| Compound | Space group | System | Theory | Remark | m_e* [mₑ] | experimental value |
|---|---|---|---|---|---|---|
| rhombohedral BaBi₂O₄ | R-3m | - | r²SCAN+D3(BJ) | - | 1.86 | - |
| tetragonal BaSnCl₄ | P4/mmm | - | SCAN | - | 0.46 | - |
| orthorhombic BiNSe₂F₆ | Cmmm | - | HLE17 | doubtful | 4.14 | - |
| orthorhombic RbHg₂GaTe₄ | I222 | - | HSE06 hybrid DFT | - | 0.23 | - |
| tetragonal Ba₅Sb₂OS | P4/mmm | - | PBEsol+D3(BJ) | - | 0.16 | - |
| monoclinic ZnSiPSb | Cc | same cell size and shape as ZnSiPAs | DFT (PBEsol) | - | 0.33 | - |
| hexagonal N | P6₃/mmc | biaxially strained by +1% in the (0001) plane | TASK | doubtful: the differences between the cells may be largely numerical noise or rounding | 2.41 | - |
| delafossite ScCuO₂ | R-3m | biaxially strained by +1.5% in the (11-20) plane | DFT (PBEsol) | - | 0.68 | - |
| rhombohedral Mg₂Zn₃S₂Te₃ | R3m | -1% [1-100] uniaxial strain | DFT (PBEsol) | - | 0.17 | - |
| monoclinic C₅H₈F₄N₂O | C2/c | biaxially strained by +0.75% in the (001) plane | HSE06+D3(BJ) | doubtful | 2.30 | - |
| cubic YCoZn₄ | F-43m | at p = 7.5 GPa | rSCAN | - | 0.73 | - |
| monoclinic C₅H₈Se₃ | C2/c | - | TASK | - | 2.71 | - |
| tetragonal GaAl₄P₄As | I-4 | - | PBEsol+D3(BJ) | doubtful | 0.32 | - |
| Al4PAs3 | Amm2 | - | DFT (PBEsol) | - | 0.30 | - |
| trigonal LiGeBiSe₃ | P3m1 | - | GAM | - | 0.33 | - |
| tetragonal KLaSn₂O₆ | P4/mmm | +1.2% [100] uniaxial strain | DFT (PBEsol) | - | 0.20 | - |
| Al2S3 | Imm2 | - | AM05 | - | 0.39 | - |
| monoclinic InNbO₄ | - | -0.8% [100] uniaxial strain | DFT (PBEsol) | - | 1.11 | - |
| C10H8I2N2Pt | C2/c | at 2 GPa | HSE06+D3(BJ) | doubtful | 2.36 | - |
| trigonal GaAl₂As₃ | P3m1 | biaxially strained by +1.2% in the (0001) plane | HSE06 hybrid DFT | - | 0.11 | - |
| Na2SiAsP | Ima2 | - | PBEsol+D3 | - | 0.58 | - |
| tetragonal AlB₄N₅ | I-4 | +1.5% [001] uniaxial strain | DFT (PBEsol) | - | 0.41 | - |
| rhombohedral MgLa₂SiO₆ | R-3 | - | SCAN | - | 0.91 | - |
| trigonal Bi₂Se₃ | P-3m1 | - | rev-vdW-DF2 | - | 0.12 | Bi2Se3 (R-3m): electron mass = 0.16 m_e (density-of-states, from transport, extrapolated to band edge) |
| monoclinic Cd₅BeS₃Te₃ | Cm | (001)-plane biaxial strain: -3.6%, cell clamped out of plane | DFT (PBEsol) | - | 0.13 | - |
| triclinic Ba₄Si₂N₄Br₂ICl | P1 | - | DFT-LDA | - | 0.41 | - |
| C2H7N3O2 | P-1 | at 4 GPa | r²SCAN+D3(BJ) | - | 2.82 | - |
| Cs3Tl2GaO6 | C2/m | +0.75% biaxial strain in the (010) plane | DFT (PBEsol) | - | 0.28 | - |
| orthorhombic KGaTe₂ | Cccm | - | TASK | - | 0.92 | - |
| cubic He | Fm-3m | - | HSE06+D3 | doubtful: two programs disagree under rVV10 | 1.12 | - |
| cyclododecasulfur (S) | - | (001)-plane biaxial strain: +3%, cell clamped out of plane | rev-vdW-DF2 | doubtful: the result may have an error that comes from the set-up or the analysis | 0.85 | - |
| Cd3ZnHg2O6 | C2/c | - | DFT (PBEsol) | - | 0.84 | - |